r²SCAN predicts that brannerite-type ThTi₂O₆ (+3% strain along [001], no Poisson relaxation) has a nearest-neighbor distance averaged over all atoms of 1.950 Å, a smallest first-neighbour distance of thorium of 2.331 Å and a longest Th bond length in the first coordination shell of 2.405 Å.

rVV10 gives Pt₃S₄Se₂ in P-3m1 ((0001) plane strained biaxially by +3%, remaining dimensions unchanged) a nearest-neighbor distance averaged over all atoms of 2.504 Å, a smallest first-neighbour distance of sulfur of 2.482 Å and a longest S bond length in the first coordination shell of 2.495 Å.

PBE+D3(BJ) predicts that TaW₃S₇Se in P3m1 (strained +4.5% in shear between [1-100] and [0001]) has a nearest-neighbor distance averaged over all atoms of 2.431 Å, a smallest first-neighbour distance of tantalum of 2.444 Å and a longest Ta bond length in the first coordination shell of 2.450 Å.

PBE predicts that Li2TaNbO6 in R3 (+1.5% biaxial strain in the (0001) plane, other dimensions held) has a nearest-neighbor distance averaged over all atoms of 1.976 Å, a smallest first-neighbour distance of lithium of 2.185 Å and a longest Li bond length in the first coordination shell of 2.363 Å.

PBEsol predicts that WB₂ in P6/mmm (constrained to the MgB₂ lattice) has a nearest-neighbor distance averaged over all atoms of 2.009 Å and a mean distance between the tungsten site and the 12 closest atoms of 2.486 Å.

r²SCAN+D3(BJ) predicts that TiS₃ in P2₁/m (constrained to the HfS₃ lattice) has a nearest-neighbor distance averaged over all atoms of 2.257 Å and a mean distance between the titanium site and the 8 closest atoms of 2.562 Å.

PBE gives CaNi₂Se₄ in Fd-3m (constrained to the CaMn₂Se₄ lattice) a nearest-neighbor distance averaged over all atoms of 2.618 Å and a mean distance between the nickel site and the 6 closest atoms of 2.575 Å.

PBE predicts that InAlPSb in R3m (on the lattice of InGaPSb) has a nearest-neighbor distance averaged over all atoms of 2.598 Å and a mean distance between the aluminum site and the 4 closest atoms of 2.590 Å.

PBE gives CrTaO₂S₂ in Cmmm (constrained to the CrVO₂S₂ lattice) a nearest-neighbor distance averaged over all atoms of 2.060 Å and a mean distance between the tantalum site and the 2 closest atoms of 1.966 Å.

PBEsol gives cubic perovskite PbSnO₃ a nearest-neighbor distance averaged over all atoms of 2.206 Å, a lattice parameter a of 4.075 Å and a mean distance between the tin site and the 6 closest atoms of 2.038 Å.

PBE gives TiMoRe₂ in Fm-3m ((110) plane strained biaxially by -3%, remaining dimensions unchanged) a nearest-neighbor distance averaged over all atoms of 2.624 Å, a smallest first-neighbour distance of molybdenum of 2.626 Å and a longest Mo bond length in the first coordination shell of 2.678 Å.

PBEsol predicts that ordered Zr₀.₂₅Hf₀.₅Ti₀.₂₅Si in Pmm2 (constrained to the ZrNb₂TiSi₄ lattice) has a nearest-neighbor distance averaged over all atoms of 2.610 Å and an average Hf-site bond length (first coordination sphere) of 2.805 Å.

r²SCAN predicts that TaTiRu₂Co₂ in Imm2 ((010) plane strained biaxially by -4.5%, remaining dimensions unchanged) has a nearest-neighbor distance averaged over all atoms of 2.437 Å, a smallest first-neighbour distance of ruthenium of 2.350 Å and a longest Ru bond length in the first coordination shell of 2.824 Å.

r²SCAN predicts that VTi3Si2Ge2 in Pm (+2.4% biaxial strain in the (010) plane, other dimensions held) has a nearest-neighbor distance averaged over all atoms of 2.528 Å, a smallest first-neighbour distance of germanium of 2.570 Å and a longest Ge bond length in the first coordination shell of 3.033 Å.

PBE+D3(BJ) predicts that ordered InSe₀.₇₅S₀.₂₅ in P3m1 has a nearest-neighbor distance averaged over all atoms of 2.624 Å, a lattice parameter a of 3.988 Å and a mean distance between the indium site and the 4 closest atoms of 2.664 Å.

LDA gives a two-dimensional crystal of NiPS₃ (biaxially strained in plane by +3%) (remark: doubtful) a nearest-neighbor distance averaged over all atoms of 2.122 Å, a thickness between the outermost atoms of 2.788 Å, a smallest first-neighbour distance of nickel of 2.356 Å and a longest Ni bond length in the first coordination shell of 2.356 Å.